Simulation summary

With HSE, we obtain for the complex formed by a boron-on-aluminum substitution and a lithium-on-aluminum substitution in wurtzite AlN (remark: the host may rearrange around B_Al–Li_Al(+2)) a binding energy E_b (B_Al[+] + Li_Al[+] → (B_Al-Li_Al)[2+], positive = bound) of 0.50 eV.